{"compound": "AuCa₅Pd₂(101) slab", "space_group": "I4/mcm", "system": "outermost layer a half layer of Ca, subsurface Ca and Pd", "method": "DFT (r2SCAN)", "Δz of surface Ca (positive away from the slab center) [angstrom]": 0.01}
{"compound": "AgO₈V₃(100) slab", "space_group": "P2₁/m", "system": "outermost layer O, subsurface O and VO, from the bulk band edges", "method": "hybrid DFT (HSE06)", "conduction band minimum below the vacuum level [eV]": 5.8}
{"compound": "ZnInGaO4", "space_group": "R3m", "system": "Bi on Ga's site", "method": "r2SCAN with HSE06 band edges", "remark": "further charges may be stable", "number of unpaired spins in charge state +2": 0.00, "number of unpaired spins in charge state +1": 1, "number of unpaired spins in charge state 0": 0.00}
{"compound": "spinel Ni₃O₄(100) slab", "system": "outermost layer a half layer of Ni, subsurface Ni₂O₄", "method": "DFT (r2SCAN)", "mean of the two principal surface stresses (tension positive) [N/m]": 0.0}
{"compound": "Cu₃KTe₂", "space_group": "C2/m", "system": "Sb-on-Te substitution, 4i, frac. coords. 0.2 0 0.7, growth conditions minimizing the defect's E_form", "method": "r2SCAN with HSE06 band edges", "defect formation energy at mid-gap [eV]": 0.24}
{"compound": "N₄Si₃", "system": "interstitial Zn diffusion, β-phase, q = 0", "method": "RPA+ on r2SCAN's orbitals", "remark": "In this method r2SCAN's two structures are level within 0.03 eV, so they probably aren't its own minimum and saddle, and its own barrier may be higher; this method missed its lab check", "ΔE_m ([0 0 1] direction) [eV]": 0.01}
{"compound": "PrSeTe₂(010) slab", "space_group": "Cmcm", "system": "outermost layer 2 Te, subsurface Pr", "method": "r2SCAN+rVV10", "E_surf [J m⁻²]": 0.2}
{"compound": "Al4SnSe7", "space_group": "Pc", "system": "Al on Sn's site", "method": "r2SCAN+rVV10 with HSE06 band edges", "ε(+/0) − E_v [eV]": 1.76, "E_c − ε(+/0) [eV]": 1.45, "ε(0/−) − E_v [eV]": 2.14, "E_c − ε(0/−) [eV]": 1.07}